{"compound": "(SF3)(BF4)", "space_group": "I23", "system": "element: S", "method": "the Bethe-Salpeter equation for an X-ray absorption spectrum (on r2SCAN's bands)", "S K-edge XANES first-peak cross section (BSE) [Mb]": 1.47}